First-principles data

| formula | symmetry | functional | number of 2p electrons per carbon atom in filled states | C 2p-band center vs. E$_F$ (occupied states) [eV] |
|---|---|---|---|---|
| monoclinic Ti$_2$V$_4$Al$_3$C$_3$ | C2/c | r2SCAN meta-GGA | 3.3 | -4.25 |